Computed values

Task: estimate the PBEsol on HSE06 geometries result for the model's only O atom bonded to two Ga and two In in the amorphous InGa3Zn2O8 in a stack of amorphous HfO2/amorphous InGa3Zn2O8 heterostructure (remark: atoms' shifts narrowly missed their lab check; one small model of the interface).
Answer: oxygen 1s core-level binding-energy shift (initial state) from the average over the amorphous InGa3Zn2O8 interior 0.00 eV

Q: What does RPBE//rev-vdW-DF2 give for an adlayer of Cp on Rh(111) (1.01 nm² cell) (remark: not checked against measurements)?
A: The average formation energy per adsorbed species at 1.0 per square nanometre, relative to CH4 and H2 in the gas phase is 5.54 eV, the average formation energy per adsorbed species at 2.0 per square nanometre, relative to CH4 and H2 in the gas phase is 5.71 eV, the average formation energy per adsorbed species at 3.0 per square nanometre, relative to CH4 and H2 in the gas phase is 5.97 eV and the average formation energy per adsorbed species at 4.0 per square nanometre, relative to CH4 and H2 in the gas phase is 6.62 eV.